Simulation summary

rhombohedral BaO8S2V (space group R-3) by r2SCAN+U -> ratio of bulk modulus to shear modulus 1.66, longitudinal wave velocity 5.13 km s⁻¹, shear wave velocity 2.97 km s⁻¹, average sound velocity 3.30 km s⁻¹, T_D 418 K, minimum phonon thermal conductivity 1.1 W/mK
rhombohedral O12P3Ti2V (space group R-3c) by r2SCAN+U -> ratio of bulk modulus to shear modulus 2.16, longitudinal wave velocity 8.50 km s⁻¹, shear wave velocity 4.55 km s⁻¹, average sound velocity 5.08 km s⁻¹, T_D 656 K, minimum phonon thermal conductivity 1.8 W/mK
fluorite calcium difluoride by DFT-r2SCAN -> ratio of bulk modulus to shear modulus 2.03, longitudinal wave velocity 6.79 km s⁻¹, shear wave velocity 3.71 km s⁻¹, average sound velocity 4.13 km s⁻¹, T_D 518 K, minimum phonon thermal conductivity 1.4 W/mK; vs experiment: longitudinal speed of sound = 6.674 km/s (fluorite, 295.5 K, Hill average of single-crystal constants, pulse ultrasonic), transverse speed of sound = 3.66 km/s (fluorite, polycrystal), Debye temperature = 474 K (from Debye-type fit to thermal expansion)
Nb2Zn3Ga (space group R-3m) by DFT-r2SCAN (remark: metallic, and in good metals electrons carry most of the heat) -> ratio of bulk modulus to shear modulus 1.50, longitudinal wave velocity 5.96 km s⁻¹, shear wave velocity 3.54 km s⁻¹, average sound velocity 3.92 km s⁻¹, T_D 475 K, minimum phonon thermal conductivity 1.2 W/mK
tetragonal GaLa2Ni4Si3 (space group P-4m2) by DFT-r2SCAN (remark: metallic, and in good metals electrons carry most of the heat) -> ratio of bulk modulus to shear modulus 2.44, longitudinal wave velocity 5.37 km s⁻¹, shear wave velocity 2.77 km s⁻¹, average sound velocity 3.10 km s⁻¹, T_D 363 K, minimum phonon thermal conductivity 0.94 W/mK
tetragonal AgCu2PSe4 (space group I-42m) by DFT-r2SCAN -> ratio of bulk modulus to shear modulus 3.25, longitudinal wave velocity 4.04 km s⁻¹, shear wave velocity 1.89 km s⁻¹, average sound velocity 2.12 km s⁻¹, T_D 226 K, minimum phonon thermal conductivity 0.56 W/mK
hexagonal yttrium(III) selenite (space group P63/m) by DFT-r2SCAN -> ratio of bulk modulus to shear modulus 1.94, longitudinal wave velocity 2.35 km s⁻¹, shear wave velocity 1.30 km s⁻¹, average sound velocity 1.45 km s⁻¹, T_D 163 K, minimum phonon thermal conductivity 0.39 W/mK
tetragonal GaLa5Mg4 (space group P4/mmm) by DFT-r2SCAN (remark: metallic, and in good metals electrons carry most of the heat) -> ratio of bulk modulus to shear modulus 1.82, longitudinal wave velocity 3.69 km s⁻¹, shear wave velocity 2.08 km s⁻¹, average sound velocity 2.31 km s⁻¹, T_D 220 K, minimum phonon thermal conductivity 0.45 W/mK
triclinic Hf15O32Si (space group P1) by DFT-r2SCAN -> ratio of bulk modulus to shear modulus 2.16, longitudinal wave velocity 5.71 km s⁻¹, shear wave velocity 3.06 km s⁻¹, average sound velocity 3.41 km s⁻¹, T_D 451 K, minimum phonon thermal conductivity 1.3 W/mK
monoclinic AsCu2NiO6 (space group C2/c) by r2SCAN+U -> ratio of bulk modulus to shear modulus 2.14, longitudinal wave velocity 6.14 km s⁻¹, shear wave velocity 3.30 km s⁻¹, average sound velocity 3.68 km s⁻¹, T_D 510 K, minimum phonon thermal conductivity 1.5 W/mK
orthorhombic InPY3 (space group Pnma) by r2SCAN+rVV10 (remark: metallic, and in good metals electrons carry most of the heat) -> ratio of bulk modulus to shear modulus 1.65, longitudinal wave velocity 4.77 km s⁻¹, shear wave velocity 2.76 km s⁻¹, average sound velocity 3.06 km s⁻¹, T_D 305 K, minimum phonon thermal conductivity 0.64 W/mK
Ta3N5 (space group Cmcm) by DFT-r2SCAN -> ratio of bulk modulus to shear modulus 2.39, longitudinal wave velocity 6.38 km s⁻¹, shear wave velocity 3.31 km s⁻¹, average sound velocity 3.70 km s⁻¹, T_D 471 K, minimum phonon thermal conductivity 1.3 W/mK
cubic dysprosium ruthenate (space group Fd-3m) by DFT-r2SCAN -> ratio of bulk modulus to shear modulus 2.18, longitudinal wave velocity 6.49 km s⁻¹, shear wave velocity 3.46 km s⁻¹, average sound velocity 3.87 km s⁻¹, T_D 505 K, minimum phonon thermal conductivity 1.4 W/mK
tetragonal Pd4PtZn5 (space group P4/mmm) by DFT-r2SCAN (remark: metallic, and in good metals electrons carry most of the heat) -> ratio of bulk modulus to shear modulus 2.62, longitudinal wave velocity 4.75 km s⁻¹, shear wave velocity 2.39 km s⁻¹, average sound velocity 2.68 km s⁻¹, T_D 331 K, minimum phonon thermal conductivity 0.91 W/mK
monoclinic Al2Mg3Zn4 (space group C2/m) by DFT-r2SCAN (remark: metallic, and in good metals electrons carry most of the heat) -> ratio of bulk modulus to shear modulus 2.31, longitudinal wave velocity 4.88 km s⁻¹, shear wave velocity 2.56 km s⁻¹, average sound velocity 2.86 km s⁻¹, T_D 329 K, minimum phonon thermal conductivity 0.83 W/mK
rhombohedral Fe3NiSi4 (space group R3) by DFT-r2SCAN (remark: metallic, and in good metals electrons carry most of the heat) -> ratio of bulk modulus to shear modulus 1.66, longitudinal wave velocity 7.92 km s⁻¹, shear wave velocity 4.58 km s⁻¹, average sound velocity 5.09 km s⁻¹, T_D 685 K, minimum phonon thermal conductivity 1.9 W/mK